First-principles data

Vacancy-mediated Ta diffusion in orthorhombic IrSi (space group Pnma) (Ir-site species + V_Ir pair, cell setting with b < a < c) was studied in RPBE on r2SCAN geometries (remark: not checked against measurements), where its solute-vacancy binding energy (positive if they attract) equals 0.15 eV.
Within r²SCAN, vacancy-mediated La diffusion in orthorhombic Mo2C (space group Pbcn) (replacing molybdenum, paired with a molybdenum vacancy, with a < c < b) (remark: not checked against measurements) is found to have a solute-vacancy binding energy (positive if they attract) of 3.05 eV.
a single Sb adatom on Si(111), with one Cl on each top Si atom was studied in r2SCAN+rVV10 (remark: the adatom is metastable, as it's lower once it enters or rearranges the surface), where its distance to the nearest Cl atom (at its lowest site) equals 3.90 Å, its height above the clean surface's outermost atom (at its lowest site) equals 3.22 Å, its Bader charge (at its lowest site) equals 0.04 e and its magnitude of its Hirshfeld spin moment (at its lowest site) equals 2.87 μB.
The recoil ejection of S from the surface of O-dosed single-layer MoS2, 5.7 O per nm² (kick along the outward normal to the S atom, which has 2 S-Mo and 1 S-S bonds to the surface and lies 4.55 Å below the highest atom, 1.40 nm² cell at 0 K, one trajectory after a recoil of 6.802 eV) was studied in r2SCAN molecular dynamics, where its rise of the S (at 96.85 fs) equals 3.54 Å, its rise of the S (at 117.7 fs) equals 4.05 Å and its rise of the S (at 138.7 fs) equals 4.55 Å.
A surface O atom (bonded to 3 Al; accepting an H bond from O; 2.4 Å below the adsorbate-free surface's top heavy atom) beside intact adsorbed MeOH on α-Al2O3 with a hydroxylated (0001) facet carrying terminal OH at 5.1 nm⁻² and bridged OH at 5.1 nm⁻² (coverage = 0.73/nm2) was studied in PBEsol ΔSCF on r2SCAN+rVV10 geometries (remark: a bond of the surface opens), where its core-level O 1s binding energy (from the vacuum level of the adsorbate-free surface, calibrated to one measured line) equals 536.44 eV and its core-level O 1s binding-energy shift (relative to the substrate's own line) equals -0.07 eV.
Within r2SCAN+rVV10, polar orthorhombic (Pca21) HfO2 with Y on 6.25% of the cation sites and W on 3.12% of the cation sites (stress-free, one quasi-random Hf29Y2WO64 cell) (remark: not checked against measurements) is found to have a Hill bulk modulus of 218 GPa and a Hill shear modulus of 115 GPa.
CH3OH(ads) → CH2OH(ads) + H(ads) on Ru(0001) with 1.3 nm⁻² of preadsorbed 1,5-cyclooctadiene (1.59 nm² cell, cod: 1,5-cyclooctadiene) was studied in harmonic transition-state theory on r2SCAN+rVV10//rev-vdW-DF2 (remark: the same calculation in rev-vdW-DF2 missed its lab check on clean surfaces' barriers; any barrier to entering the layer is left out), where its log10 of the reaction probability per collision from the gas (300 °C, if the layer doesn't block it) equals -3.5.
Within PBEsol on r2SCAN+rVV10 geometries, an MFM capacitor at 0 V (ferroelectric: Pca21 HfO2 (001), both electrodes: Co-terminated CoSi2 (001)) (single-domain film of 8 cation layers, abrupt interfaces, fluorite CoSi2 coherently strained to the film, cubic fluorite as the polarization reference) (remark: the same calculation in r2SCAN+rVV10 missed its lab check; the electrode is strained by up to 5.6%; includes any change in the interface's bonding) is found to have a change in the electron barrier on polarization switching (pointing away from the electrode minus toward it) of -1.51 eV.
P substituting for Si adjacent to P substituting for Si in beta-Si3N4 (spin state with total moment 0 μB for defect charge 0 and 1 μB for defect charge -1) was studied in DD-r2SCAN (remark: it has rearranged away from the named sites; one charge is never the lowest (negative U)), where its mass-weighted displacement ΔQ between the charge states (0/-1) equals 2.94 amu^½ Å and its largest displacement of an atom between the charge states (0/-1) equals 0.43 Å.
Within r2SCAN+rVV10, a loss peak (mostly the umbrella of CH3 bonded to Si) in the infrared difference spectrum (after less before, reacting groups only, field normal to the surface, 20 cm-1 line width) of the step F* + SiMe3* → SiMe3F (earlier: SiMe3F dissociates at its bond to F) on bare Mo(110) (1.1 nm² cell) (remark: such values missed their lab check in r2SCAN+rVV10; the product may have lower forms) is found to have a harmonic wavenumber of 1240 cm-1.
Within r2SCAN on r2SCAN+rVV10 geometries, a slab model of the tetragonal ZrO2 (101) surface (P42/nmc, free-standing, 6 cation layers) (indexed on a 3.6 × 3.6 × 5.2 Å cell, with 2 H2O taken up on each face, doped with 1 Al for Zr and 1 interstitial H per 45 Å² cell, dopants in the middle layers) (remark: not checked against measurements; the doped film is only metastable) is found to have a solution energy (taking up corundum and H2O and giving off monoclinic ZrO2) of 1.124 eV per Al.
Within r2SCAN+rVV10, H2O2 adsorbed on hydroxylated monoclinic HfO2(001), with 7.6 bridging OH per nm² (coverage 0.95 per nm², intact) is found to have a deformation energy of the surface of 0.33 eV, a deformation energy of the adsorbate of 0.15 eV, an interaction energy of the deformed adsorbate and surface of -1.77 eV, a nonlocal dispersion term of the adsorption energy of -0.20 eV, a zero-point energy change on adsorption of 0.07 eV and a highest harmonic wavenumber of the adsorbate of 3732 cm-1.
the gas-phase reaction VOCl3 + (CH3)2NNH2 → VO(CH3N(CH3)NH)Cl2 + HCl was studied in ωB97M-V//ωB97X-D3(BJ) (remark: this method missed its lab check on transition metals' reaction enthalpies), where its reaction enthalpy at 298 K equals -41.3 kJ/mol, its Gibbs energy of reaction at 100 °C and 1 bar equals -28.7 kJ/mol, its Gibbs energy of reaction at 200 °C and 1 bar equals -25.2 kJ/mol, its Gibbs energy of reaction at 300 °C and 1 bar equals -21.8 kJ/mol and its Gibbs energy of reaction at 400 °C and 1 bar equals -18.6 kJ/mol.
Within r²SCAN, a Zn atom (bonded to 3 O; 2.48 Å from the defect) at interstitial H (charge +1; as a hydroxyl; nearest metals Zn at 2.5 Å, Zn at 2.6 Å, Ga at 3.3 Å, Zn at 3.4 Å and In at 3.4 Å) in low-density a-InGaZnO4 (ρ = 5.24 g/cm³) (remark: such values missed their lab check; a learned potential made the glass; includes a lasting rearrangement of the glass) is found to have a quadrupole coupling C_Q of ⁶⁷Zn of 55.3 MHz and a field-gradient asymmetry η of 0.31.
Be substituting for Ga adjacent to Be substituting for Ga in β-Ga2O3 (space group C2/m) (charge -1, spin 1/2, on the Ga site with 4 O at a mean 1.84 Å and the Ga site with 4 O at a mean 1.84 Å, about Cs symmetry, nucleus: Ga with 4 O at 1.83 to 1.87 Å, 3.45 Å from the atom with the most spin, mean of 2 alike) was studied in r2SCAN on HSE06 geometries, where its quadrupole coupling eQVzz/h of ⁶⁹Ga equals 18.1 MHz and its net spin on the atom (in its Voronoi cell) equals -0.001 electrons.
the gas-phase insertion VOCl3 + SiF2 → VO(SiClF2)Cl2 was studied in ωB97X-D3(BJ), where its V-Cl distance (reacting bond in the first reactant) equals 2.12 Å, its V-Cl Mayer bond order (reacting bond in the first reactant) equals 1.12 and its Hirshfeld charge on the V in the first reactant equals 0.45 e.
Within r²SCAN, Ti in place of Ni at the NiAl(110)/Ta(110) (bcc) coincidence interface (0.70 nm² of interface per solute atom, supercell with 2:3 surface cells, rotation angle 0°, in-plane strains in Ta of 0.1% and 0.1%) (remark: not checked against measurements; an idealized interface, with no sites tried inside the Ta; the conductor would break within itself first) is found to have a free-surface segregation energy from a substitutional site in bulk NiAl (negative if bound) (solute on the Ta fracture surface) of -0.40 eV.
Within HSE06 (relaxed in HSE06), H at an interstitial site in amorphous Ga-Sn-Zn oxide (Ga:Sn:Zn = 1:2:4 at. ratio) (remark: a learned potential made the glass; not checked against measurements) is found to have a standard deviation over sites of the energy as a hydroxyl beside two trapped electrons less that as a hydride (charge -1) of 0.43 eV.
Within RPBE//rev-vdW-DF2, the reaction Ru(C6H6)(chd)* → Ru(cyclo[CCHCHCHCHCH])(chd)* + H* on Al-terminated RuAl(100) precovered with 1.9 CH3CH(CH2)CH3 per nm² (1.61 nm² cell, chd: 1,3-cyclohexadiene) (remark: the barrier may be too low, as DFT didn't follow the whole path; it binds differently on the clean surface) is found to have an energy of the transition state less that on the clean surface, both relative to the gas of 0.12 eV.
Cd substituting for Ga adjacent to O substituting for P in GaP (lowest formation energy configuration for each q) was studied in DD-r2SCAN (remark: not checked against measurements), where its transition level above valence band (0/-2) equals 1.86 eV, its pressure coefficient of the transition level's height above the valence band (0/-2) equals 13 meV/GPa and its pressure coefficient of the transition level's depth below the conduction band (0/-2) equals -31 meV/GPa.
Within BEEF-vdW on rev-vdW-DF2 geometries, an ordered monolayer of the thiol C11H24S (R-SH → RS* + H*, R = undecyl, H* on a surface anion) on bare rutile TiO2(110) (3.49 molecules per nm², 2 per cell) (remark: not checked against measurements; sensitive to the slab's thickness; protons moved, so the layer isn't quite the equation's product) is found to have a reaction energy per molecule (from the uncoated surface and the gas, negative if favourable) of -0.90 eV.
N(CH3)2/η2-CuAl(001) (Al/Cu-terminated, b < c < a setting) (1.23 nm² surface supercell) was studied in optB88-vdW//rev-vdW-DF2 (remark: not checked against measurements), where its mean formation energy per adsorbate (0.8 per nm², against CH4(g), NH3(g) and H2(g)) equals 0.58 eV, its mean formation energy per adsorbate (1.6 per nm², against CH4(g), NH3(g) and H2(g)) equals 0.57 eV and its mean formation energy per adsorbate (5.7 per nm², against CH4(g), NH3(g) and H2(g)) equals 1.25 eV.
Sn substituting for P in tetragonal InAlP2 (space group P-4m2) was studied in HSE (remark: not checked against measurements), where its emission width at 300 K (electron capture at charge 0) equals 0.29 eV.
the cleavage of the Al–N bond by aqueous F⁻ in the Al(NH2)2(NH3)-NHAl(NH2)2(NH3) cluster model of AlN (pathway with the entering group first bound to the metal, at 1 M etchant with 3 more explicit waters) was studied in PBE0-D3(BJ)/SMD//B3LYP-D4 (remark: this method missed its lab check; the change with temperature is unreliable; the metal has fewer neighbors than in many solids, so may react far more easily than its film; the metal may hold too few waters; ωB97M-V's barriers on metals are below measured ones; forms with a further bridge, which can be much lower, were left out), where its log10 of the Eyring rate per bond in s⁻¹ (80 °C, 1 mol/L of etchant) equals 3.7.